[TASK on r2SCAN+rVV10 geometries] wurtzite-phase Al0.67Sc0.33N(0001) layer between two platinum (111) contacts held at the same potential, 8 cation planes thick, ordered alloy with zigzag chains of the rarer cation, at -1% biaxial strain, fcc Pt strained to fit the film, abrupt single-domain model (remark: the same calculation in HSE06 missed its lab check): electron injection barrier at the electrode from which the polarization points away = 2.50 eV, electron barrier height for polarization directed toward the interface = 2.87 eV, hole injection barrier at the electrode from which the polarization points away = 1.62 eV, hole SBH at the interface on the head side of the polarization vector = 1.25 eV
[r2SCAN+rVV10] a-Si3N4 slab terminated by NH2 (4.3 nm⁻²) and NH (4.3 nm⁻²), reaction Ru(chd)(CO)3 → Ru(chd)(CO)2* + CO (Ru(chd)(CO)3 = tricarbonyl(1,3-cyclohexadiene)ruthenium) at a full inhibitor layer of acetylacetone (enol) (bound by Hacac + NH2* → C5H7O2* + NH3; 3.4 per nm²), less one molecule per cell,, lateral cell area: 1.16 nm² (remark: not checked against measurements; its edge-sharing tetrahedra may be unusually reactive; one patch of a glass that a learned potential made; the slab has a lower form): reaction energy to the adsorbed products, relative to the separated reactants = 1.62 eV, ΔE, separated reactants → separated products = 1.53 eV
[r2SCAN+rVV10] freestanding (111)-oriented ZrO2 thin film 5 cation layers thick, cut from the ferroelectric orthorhombic Pca2_1 phase, [001] polar axis, 1×2 in-plane supercell, 1 extra O²⁻ on the positive surface and 1 missing from the negative surface per 92 Å² (remark: not checked against measurements): interlayer separation Δz between cation planes 1 and 2 (plane 1 at the positive polar surface) = 2.946 Å, interlayer separation Δz between cation planes 2 and 3 (plane 1 at the positive polar surface) = 2.959 Å, interlayer separation Δz between cation planes 3 and 4 (plane 1 at the positive polar surface) = 2.968 Å, interlayer separation Δz between cation planes 4 and 5 (plane 1 at the positive polar surface) = 2.964 Å
[CCSD(T)//ωB97X-D3(BJ)] gas-phase dissociation Se(OEt)2 → Se(OEt) + OEt (remark: not checked against measurements; a structure keeps a stray imaginary mode): bond dissociation energy at 0 K = 2.51 eV
[LC-ωPBE-D3(BJ)/SMD//B3LYP-D4] aqueous cleavage of the Si-O bond of Si(CH3)3-OSi(OH)3 (a cluster model of a silylated oxide or low-k film) by OH⁻ with N(CH3)4⁺, associative reaction path, 1 M etchant as a preformed complex, 3 added explicit waters (remark: this method missed its lab check): ΔG‡(25 °C, largest rise from reactants or any earlier minimum) = 86.7 kJ/mol, log10 k (Eyring, per bond, k in s⁻¹, 25 °C, 1 M preassociated etchant) = -2.4
[rev-vdW-DF2] reaction SiH4* → SiH3* + H* on Ni/Si-terminated NiSi(111) precovered with 1.9 (Cp) per nm², simulation cell of 1.54 nm² in the surface plane (remark: this method missed its lab check on clean surfaces' barriers; the surface itself rearranges): forward activation barrier from the adsorbed reactant = 0.02 eV, reverse activation energy relative to the separately adsorbed products = 1.24 eV, TS energy vs. gas-phase reactant = -0.24 eV
[DD-r2SCAN] α-quartz O2Si, hydrogen–magnesium complex (H_i–Mg_Si), spin magnetic moments of 0 and 1 μB in charge states +1 and 0, respectively, metastable in charge state +1 (remark: it has rearranged away from the named sites): (0/+) thermodynamic transition level above the valence band edge = 2.77 eV, (0/+) thermodynamic transition level below the conduction band edge = 7.81 eV
[LAK on r2SCAN geometries] amorphous In-Ga-Zn oxide (In:Ga:Zn = 3:1:2), In atom (bonded to 5 O; 3.91 Å from the defect) at an O vacancy holding one H (charge +1; as H on metal; the missing O was bonded to 4 In; nearest metals In at 2.1 Å, In at 2.3 Å, In at 2.3 Å, In at 2.5 Å and Ga at 3.5 Å) (remark: such values missed their lab check, which had only other elements; a learned potential made the glass): ¹¹⁵In C_Q = -176 MHz
[PBE0-D3(BJ)//ωB97X-D3(BJ)] reactant complex of the gas-phase ligand exchange Pt(MeCp)(CH3)3 + AlH3 → PtH(CH3)3 + AlH2(MeCp), S = 0 (remark: not checked against measurements): 298 K enthalpy referenced to the isolated reactants = -33.7 kJ/mol
[RPBE on r2SCAN geometries] NTi in Fm-3m, no. 225, Pt on Ti's site at the coherent twin boundary through the cations on (111) (remark: not checked against measurements; the reference site may not be converged; a lower structure may be missing): ΔE_seg (site adjacent to the fault plane, nearest position, negative = segregation favored) = -0.848 eV
[ωB97M-V//ωB97X-D3(BJ)] the gas-phase dissociation Ni(NH2)2⁻ → Ni(NH2)⁻ + NH2 (remark: not checked against measurements; a structure keeps a stray imaginary mode; a ground state's spin is unsure): energy of dissociation at 0 K = 3.83 eV
[DLPNO-CCSD(T)/CBS//B3LYP-D4 plus ωB97M-V/SMD solvation] transformation of Si(OH)3(NHCH3) plus HF into CH3(NH2) plus SiF(OH)3 under aqueous conditions, in pure water, 1 M undissociated molecules, continuum solvation only (remark: checked against only a few measurements; the continuum hydrates HF too weakly): change in Gibbs energy on reaction at 25 °C = -86.3 kJ/mol
[RPBE ΔSCF on r2SCAN+rVV10 geometries] clean (111) surface of copper, F atom (bonded to Hf, and to Cu of the surface; one of 2 alike) of intact adsorbed HfF4, coverage 1.14 × 10¹⁴ cm⁻² (remark: not checked against measurements): ΔBE(F 1s) vs. F bonded to Hf in HfF4(g) (adsorbate-free surface work function Φ added) = -3.70 eV
[transition-state theory on r2SCAN+rVV10] amorphous Si2N2O with 1.7 NH2, 3.4 OH and 3.4 NH per nm², reaction O-H* + HfCp(NMe2)3 → O-Hf(C5H5)(NMe2)2* + HNMe2 (HfCp(NMe2)3 = (cyclopentadienyl)tris(dimethylamido)hafnium), 1.18 nm² cell, gas at 10 Pa (remark: this method missed its lab check on sticking probabilities; its edge-sharing tetrahedra may be unusually reactive; one patch of a glass that a learned potential made; the slab has a lower form): Arrhenius activation energy Ea with the adsorbed state as initial state, T = 250 °C = 0.04 eV, log10 of the forward prefactor in s⁻¹ at 250 °C, with the adsorbed state as the initial state = 12.6, log10 of the first-order rate constant for reaction of the adsorbed species, in s⁻¹, at 250 °C = 12.1, base-10 logarithm of the reverse rate coefficient in s⁻¹ at 250 °C = 6.4, lg of the reactive collision probability at the surface at 250 °C = 0.0
[r²SCAN] cubic AsGa, hydrogen–hydrogen complex (H_i–H_i), charge 0, Cs but nearly D2d symmetry, atom: the other of the defect's two H, with 1 H as neighbours: maximum eigenvalue of the atom's 3×3 on-site Hessian block (all other atoms frozen) = 32.3 eV/Å², on-site force constant along the intermediate principal axis (all other atoms fixed) = 1.48 eV/Å², on-site IFC (softest axis, other atoms fixed) = 0.53 eV/Å², harmonic ZPE(H) − ZPE(D) = 57 meV
[r2SCAN-D4//ωB97X-D3(BJ)] gas-phase dissociative electron attachment e⁻ + Ir(EtCp) → Ir + EtCp⁻ (remark: not checked against measurements; includes a large, rough spin-orbit shift): thermochemical reaction threshold ΔE(0 K) = 1.49 eV
[ωB97M-V//PBE0-D3(BJ)] gas-phase reaction Al(EtCp)(CH3)2 → AlH(CH3)2 + cyclo[C(CHCH3)CHCHCHCH] (remark: this method missed its lab check on main-group barriers; the saddle lies below the separated products; a bond opens before this saddle, over an unknown barrier): enthalpy barrier at 298 K for one step = 173.7 kJ/mol
[BEEF-vdW on rescaled rev-vdW-DF2 geometries] Si-terminated tetragonal WSi2(112) with S substituted for one first-layer Si atom, S moves off-site on relaxation (remark: the same calculation in rev-vdW-DF2 missed its lab check on pure metals): reaction energy for substituting S for Si, consuming H2S(g) and releasing H2(g) and Si(s) = -0.57 eV, ΔE_seg (this site minus the equivalent site at 4.4 Å depth) = -1.84 eV
[ωB97M-V//ωB97X-D3(BJ)] dissociative attachment (e + MoF → Mo⁻ + F, gas phase) (remark: not checked against measurements): thermochemical reaction threshold ΔE(0 K) = 4.24 eV
[HISS] N on O's site in amorphous In-Ga-Zn oxide (In:Ga:Zn = 5:1:6), at an O site originally bonded to Zn at 2.02 Å, In at 2.14 Å, Zn at 2.24 Å, In at 2.36 Å, Fermi level at the conduction band minimum, against ½N2 and ½O2 (remark: a learned potential made the glass; not checked against measurements, and a related check on crystals missed; one site in one model): energy of formation for charge state +1 = 5.35 eV, energy of formation for charge state -1 = 3.99 eV
[r2SCAN+rVV10] Sc substituting for Al paired with an N vacancy at the 180° domain wall on (11-20) in wurtzite AlN, inversion domain boundary of armchair type, boundary area per complex 107 Å², charge state +1, constituents at (0.333, 0.667, 0) and (-0.333, 0.333, 0) in the nonpolar reference structure, boundary forced to stay flat as it advances (remark: not checked against measurements): Eb of the pristine domain wall (same wall area) = 2.042 eV
[r2SCAN+rVV10//rev-vdW-DF2] the reaction MoO2Br2* → MoOBr2* + O* on Si-terminated tetragonal MoSi2(112) (remark: this method puts whole depositions too far uphill): reaction energy at infinite separation of the adsorbed species = -0.82 eV
[B3LYP-D4/C-PCM] second transition state in the aqueous oxidation of the Si-Si bond of SiH3-SiH3 (a cluster model of silicon) by H2O2, 3 further explicit waters, etchant at 1 mol/L, multistep oxidation; at this point: Si-O forms, Si-Si breaks, O-O breaks and H transfer: interatomic distance r(Si-Si) for the bond to the departing group = 2.440 Å, absolute value of the imaginary frequency = 553 cm-1
[r2SCAN with HSE06 band edges] rutile SnO2 in P42/mnm, Nb on Sn's site, in the growth that favours it most, with chemical potentials relative to the elements of -3.22 eV for Nb and 0 eV for Sn (remark: not checked against measurements): charge-state +1 formation energy (EF at the VB maximum) = -2.66 eV, formation energy with the Fermi level at midgap = -1.23 eV
[r²SCAN] low-density a-InGaZnO4 (ρ = 5.24 g/cm³), O atom (bonded to 1 In, 1 Ga and 2 Zn; 3.61 Å from the defect) at interstitial H (charge +1; as a hydroxyl; nearest metals Ga at 2.5 Å, Zn at 2.7 Å, In at 2.9 Å, Ga at 3.0 Å and In at 3.0 Å) (remark: such values missed their lab check; a learned potential made the glass): oxygen-17 quadrupolar coupling C_Q = -3.49 MHz, electric-field-gradient (EFG) asymmetry η = 0.80
[LAK on r2SCAN geometries] In-Ga-Zn oxide (amorphous, 4:1:1 metal atomic ratio), O atom (bonded to 3 In and 1 Zn; 3.84 Å from the defect) at interstitial H (charge -1; as H on metal; nearest metals In at 1.8 Å, Zn at 2.1 Å, In at 2.6 Å, Zn at 2.8 Å and In at 3.0 Å) (remark: such values missed their lab check; a learned potential made the glass; usually not the lowest form at this charge): oxygen-17 quadrupolar coupling C_Q = -1.88 MHz
[r2SCAN+rVV10] yttrium-doped Hf0.5Zr0.5O2 in the polar Pca2_1 phase, Y on 6.25% of cation sites with compensating V_O on 1.56% of O sites, film orientation (111), -3% biaxial strain, Hf15Zr15Y2O63 simulation cell, one quasi-random structure: V per cation = 32.80 Å³, mean polar off-site displacement of the anion sublattice from fluorite = 0.277 Å, in-plane film stress, averaged over the two in-plane directions (tensile > 0) = -12.5 GPa
[r2SCAN+rVV10] Ca,Mo-codoped polar orthorhombic ZrO2 (Pca2₁) with 3.12% Ca and 3.12% Mo on the cation sites, σ = 0, Zr30CaMoO64 SQS (one configuration), monodomain, direction 1 = longest axis, direction 3 = +P defined from the fluorite structure (remark: not checked against measurements): piezoelectric tensor element e33 = -1.86 C/m², piezoelectric tensor element e31 = -2.35 C/m², piezoelectric tensor element e32 = -2.15 C/m², piezoelectric tensor element e15 = -0.32 C/m², piezoelectric tensor element e24 = 0.77 C/m²
[ωB97M-V/C-PCM//B3LYP-D4] H2SO4-promoted Si–N hydrolysis of the silicon nitride model cluster Si(NHSiH3)3-NH2 in water, associative reaction path, 1 M etchant as a preformed complex, 3 added explicit waters (remark: this method missed its lab check): G(TS4) − G(separated reactants) for Si-N cleavage at 25 °C = -9.8 kJ/mol, ΔGPC relative to isolated reactants (T = 25 °C) = -84.0 kJ/mol
[ωB97M-V//ωB97X-D3(BJ)] gas-phase dissociation Rh(thd)⁻ → Rh⁻ + thd, thd: 2,2,6,6-tetramethyl-3,5-heptanedionato (remark: not checked against measurements; a ground state's spin is unsure; spin-contaminated; an atom's spin-orbit lowering may be too small): energy of dissociation at 0 K = 3.16 eV
[PBEsol ΔSCF on r2SCAN+rVV10 geometries] Ir(111) with one fcc-bound O atom per four top-layer Ir atoms (2×2 periodicity), surface Ir atom (bonded to 9 Ir, and to F of the adsorbate; 1.2 Å below the adsorbate-free surface's top heavy atom) beside reacted CF2 (split into CF (on Ir and O) and F (on Ir)), coverage 0.98 × 10¹⁴ cm⁻² (remark: its lab check passed, but had no case like this; other products may be lower): Ir 4f7/2 core-electron binding energy (CEBE) from EF on a scale anchored to one measured line = 60.81 eV, Ir 4f7/2 chemical shift referenced to the substrate's own Ir 4f7/2 line = 0.01 eV
[RPBE//rev-vdW-DF2] tailed-C7 adsorbed on Ru(0001), tailed-C7: a ring of six bare carbon atoms with a seventh on it (remark: the same calculation in rev-vdW-DF2 missed its lab check): E_f (vs. CH4(g), H2(g)) = 14.23 eV